With r2SCAN, we obtain for a neutral Si vacancy defect (Vac_Si) (site 4 of 10) in GeSi13C2 [Cm, no. 8] (32-atom cell) (remark: doubtful: a label or description may not fit the structure that was computed) a mean outward shift of the defect site's first shell of neighbours of -0.527 Å and a largest shift of a host atom of 1.944 Å. Calculations on a neutral Ga vacancy defect (Vac_Ga) in HfZnGa2 [P4/mmm, no. 123] (32-atom cell) with r2SCAN yield a mean outward shift of the defect site's first shell of neighbours of -0.052 Å and a largest shift of a host atom of 0.131 Å. Calculations on a neutral S-on-W antisite (S_W) (site 1 of 2) in NbW2MoS8 [Pmm2, no. 25] (24-atom cell) with r2SCAN+D3(BJ) yield a mean outward shift of the defect site's first shell of neighbours of 0.044 Å and a largest shift of a host atom of 0.071 Å. With r2SCAN, we obtain for a neutral Ru vacancy defect (Vac_Ru) (next to 9 Al, 1 Ni and 4 Ru) in Ru3NiAl6 [Amm2, no. 38] (30-atom cell) a mean outward shift of the defect site's first shell of neighbours of -0.035 Å and a largest shift of a host atom of 0.205 Å. With r2SCAN, we obtain for a neutral Ti vacancy (next to 8 Al, 1 Ta and 3 Ti) in Ti5TaAl6 [Cmmm] (36-atom cell) a mean outward shift of the defect site's first shell of neighbours of -0.016 Å and a largest shift of a host atom of 0.043 Å. Calculations on a neutral Ga vacancy defect (Vac_Ga) (4-fold site) in ZnGa5O8 [I-4m2, no. 119] (28-atom cell) with r2SCAN yield a mean outward shift of the defect site's first shell of neighbours of 0.167 Å and a largest shift of a host atom of 0.171 Å. With PBEsol, we obtain for a neutral Ca-on-Mg antisite (Ca_Mg) in CaMg3Bi3 [R-3, no. 148] (28-atom cell) a mean outward shift of the defect site's first shell of neighbours of 0.101 Å and a largest shift of a host atom of 0.256 Å. With HSE06, we obtain for a neutral Ge-on-Si antisite (Ge_Si) in Al2GeSiO7 [Cc, no. 9] (44-atom cell) a mean outward shift of the defect site's first shell of neighbours of 0.105 Å and a largest shift of a host atom of 0.150 Å. Calculations on a neutral O vacancy (site 4 of 4) in NbWTi2O8 [Cmm2] (24-atom cell) with r2SCAN yield a mean outward shift of the defect site's first shell of neighbours of -0.283 Å and a largest shift of a host atom of 0.374 Å. With r2SCAN, we obtain for a neutral Nb vacancy defect (Vac_Nb) (site 3 of 3) in LiNb3O8 [P1, no. 1] (36-atom cell) a mean outward shift of the defect site's first shell of neighbours of 0.299 Å and a largest shift of a host atom of 2.226 Å. Calculations on a neutral Ni-on-Cu antisite (Ni_Cu) (next to 6 Cu and 6 Ni) in Ni2Cu7 [P-31m, no. 162] (27-atom cell) with r2SCAN yield a mean outward shift of the defect site's first shell of neighbours of -0.011 Å and a largest shift of a host atom of 0.017 Å. With r2SCAN, we obtain for a neutral O vacancy (site 1 of 3) in Mg5ZnO6 [P-3m1] (48-atom cell) a mean outward shift of the defect site's first shell of neighbours of 0.012 Å and a largest shift of a host atom of 0.013 Å.